DFT results

## Ti2Pd2In (space group P42/mnm)
r2SCAN results
colour parameter L*: 82
CIE 1976 a* coordinate: -2
b* coordinate in CIELAB colour space: 6
CIELAB chroma C*: 7

## Ba$_2$Pd$_4$BiAs$_3$ (space group P-4m2, #115)
r2SCAN results
colour parameter L*: 70
CIE 1976 a* coordinate: 13
b* coordinate in CIELAB colour space: 22
CIELAB chroma C*: 25

## ScPd$_3$Pt (space group C2/m, #12)
r2SCAN results
colour parameter L*: 79
CIE 1976 a* coordinate: 0.00
b* coordinate in CIELAB colour space: 0.00
CIELAB chroma C*: 0.00

## Ti$_2$Ni$_2$Ga (space group P4$_2$/mnm, #136)
r2SCAN results
colour parameter L*: 81
CIE 1976 a* coordinate: 2
b* coordinate in CIELAB colour space: 3
CIELAB chroma C*: 3

## LaBi2Cu2O4S2 (space group I4/mmm)
r²SCAN+rVV10 results
colour parameter L*: 54
CIE 1976 a* coordinate: 8
b* coordinate in CIELAB colour space: -1
CIELAB chroma C*: 8

## YNiIr$_2$Si$_2$ (space group Imma, #74)
r2SCAN results
colour parameter L*: 75
CIE 1976 a* coordinate: 3
b* coordinate in CIELAB colour space: 3
CIELAB chroma C*: 5

## Ba$_2$Pt (space group Fm-3m, #225)
r2SCAN results
colour parameter L*: 64
CIE 1976 a* coordinate: 32
b* coordinate in CIELAB colour space: 28
CIELAB chroma C*: 43

## Ba$_3$Pt$_2$Sn$_4$ (space group C2/m, #12)
r2SCAN results
colour parameter L*: 71
CIE 1976 a* coordinate: 5
b* coordinate in CIELAB colour space: 5
CIELAB chroma C*: 7